1. SrMg2P2 [I4/mmm]: DFT-HSE06 theoretical electronic band gap 1.26 eV
2. KCuZnS2 [I-4m2]: DFT-HSE06 theoretical electronic band gap 2.57 eV
3. PdCl3 (palladium trichloride) [P3112]: DFT-HSE06 theoretical electronic band gap 1.42 eV
4. Na2TlVO4 [I-42m]: DFT-HSE06 theoretical electronic band gap 4.39 eV
5. CsMn2AsPo [P4/mmm]: r2SCAN+rVV10 theoretical electronic band gap 0.97 eV
6. MnTiSe2 [P-3m1]: DFT-HSE06 theoretical electronic band gap 1.24 eV
7. Li3WO3F3 [I-4m2]: r2SCAN+rVV10 theoretical electronic band gap 0.00 eV
8. double perovskite Cs2BiCuCl6 [Fm-3m]: DD-r2SCANH with spin-orbit coupling theoretical electronic band gap 2.22 eV
9. Na(HF)2F·H2O [P-1]: DFT-HSE06 theoretical electronic band gap 8.01 eV
10. ScHfTe2 [P63/mmc]: DFT-r2SCAN theoretical electronic band gap 0.00 eV
11. FeSiS3 [R3c]: DFT-HSE06 theoretical electronic band gap 2.65 eV
12. Cs4BiSbCl12 [P4/mmm]: DFT-HSE06 theoretical electronic band gap 1.18 eV
13. Rb2Ba4S5 [P2/m]: r2SCAN+rVV10 theoretical electronic band gap 1.89 eV
14. Cs2TiBr6 (cesium titanium bromide) [Fm-3m]: DFT-PBE theoretical electronic band gap 1.61 eV; vs measured: band gap = 1.82 eV
15. BaF2 [P63/mmc]: DFT-r2SCAN theoretical electronic band gap 6.65 eV; vs measured: BaF2 (Fm-3m): band gap = 10.59 eV
16. RbAgSe [P4/nmm]: an optimally tuned hybrid with spin-orbit coupling theoretical electronic band gap 1.85 eV
17. LuBiSe3 [R3m]: DFT-HSE06 theoretical electronic band gap 1.45 eV
18. V2H2O [C2/m]: DFT-r2SCAN theoretical electronic band gap 1.16 eV
19. KN3 (potassium azide) [R-3m]: DFT-HSE06 theoretical electronic band gap 5.47 eV
20. Mg5CdS6 [P31m]: r2SCANh theoretical electronic band gap 4.22 eV
21. LiTlO2 [R-3m]: DFT-HSE06 theoretical electronic band gap 2.05 eV
22. CuBS3 [Cc]: DFT-HSE06 theoretical electronic band gap 1.14 eV
23. Co4Pt3Sn [P-4m2]: DFT-r2SCAN theoretical electronic band gap 0.00 eV
24. Y2AuIn [Fm-3m]: DFT-PBE theoretical electronic band gap 0.00 eV